First-principles data

| compound | space group | case | functional | remark | result |
|---|---|---|---|---|---|
| Cu₅Co₃Ru₂ | #187 | +2% biaxial strain in the (10-10) plane | WC | - | magnetic moment per atom 0.38 μ_B/atom |
| ZnHgPI | #25 | +1% biaxial strain in the (001) plane | mBJ | doubtful | hole effective mass (harmonic mean over directions) 2.424 m0 |
| MoWS₄ | - | 2D sheet, +1.5% biaxial strain in its plane | HSE06@PBE | - | calculated smallest valence-to-conduction band gap at the same k-point 2.232 eV |
| Ni₄Ba₃Ge₁₂Si₄ | #139 | - | DFT (PBE) | - | magnetic moment per atom 0.00 μ_B/atom |
| CrO3 | Ama2 | +1.5% uniaxial strain along [001], other dimensions held | PBE+D3(BJ) | - | ε(0) 6.5 |
| Hg4SbB3O10 | Cm | - | DFT (r2SCAN) | - | calculated smallest valence-to-conduction band gap at the same k-point 1.940 eV |
| BaPCl | #9 | -1% biaxial strain in the (001) plane | DFT (r2SCAN) | - | longest Cl–neighbour distance in the first coordination sphere 2.248 Å; strain along the (001) plane normal 0.904 % |
| PtCoGe₂ | #4 | - | DFT (PBEsol) | - | heat of formation -0.22 eV atom⁻¹ |